Computed values

According to r2SCAN meta-GGA, BeSe2Zn [Pmn21, no. 31] (temperature: 600 K) has a phonon thermal conductivity along the a axis of 9.3 W/mK, a lattice thermal conductivity κl in the b direction of 7.1 W/mK and a κL along c of 7.3 W/mK.
According to r2SCAN+U, NiO4ScZn [C2/c, no. 15] (temperature: 600 K) has a phonon thermal conductivity along the a axis of 7.6 W/mK, a lattice thermal conductivity κl in the b direction of 7.6 W/mK and a κL along c of 6.2 W/mK.
At the r2SCAN meta-GGA level, CuInS4Sn [Imma, no. 74] (temperature: 600 K) shows a phonon thermal conductivity along the a axis of 2.1 W/mK, a lattice thermal conductivity κl in the b direction of 1.6 W/mK and a κL along c of 1.9 W/mK.
According to r2SCAN meta-GGA, Mg2O7Te2 [Cm, no. 8] (temperature: 600 K) has a lattice thermal conductivity (kL) of 2.0 W/mK, a monoisotopic lattice thermal conductivity of 2.0 W/mK, a lattice thermal conductivity κL for 100 nm grains of 1.8 W/mK, a thermal diffusivity of the lattice of 0.71 mm²/s, an isochoric heat capacity per unit volume of 2.87 MJ/(m³ K) and a heat-capacity-weighted anharmonic phonon linewidth as a percentage of frequency of 6.2.
According to r2SCAN meta-GGA, CuDy3GeS7 [P63, no. 173] (temperature: 300 K) has a phonon thermal conductivity along the a axis of 1.9 W/mK, a lattice thermal conductivity κl in the b direction of 1.9 W/mK and a κL along c of 2.1 W/mK.
According to r2SCAN meta-GGA, BaNd2O4 [Pnma, no. 62] (temperature: 300 K) has a lattice thermal conductivity (kL) of 3.0 W/mK, a monoisotopic lattice thermal conductivity of 3.0 W/mK, a lattice thermal conductivity κL for 100 nm grains of 2.3 W/mK, a thermal diffusivity of the lattice of 1.4 mm²/s, an isochoric heat capacity per unit volume of 2.10 MJ/(m³ K) and a heat-capacity-weighted anharmonic phonon linewidth as a percentage of frequency of 3.5.
According to r2SCAN+U, B2Ba2CoO6 [C2/m, no. 12] (temperature: 600 K) has a phonon thermal conductivity along the a axis of 1.5 W/mK, a lattice thermal conductivity κl in the b direction of 1.6 W/mK and a κL along c of 1.1 W/mK.
According to r2SCAN meta-GGA, Ba3Ir2O9 [R-3c, no. 167] (temperature: 600 K) has a phonon thermal conductivity along the a axis of 1.1 W/mK, a lattice thermal conductivity κl in the b direction of 1.1 W/mK and a κL along c of 1.1 W/mK.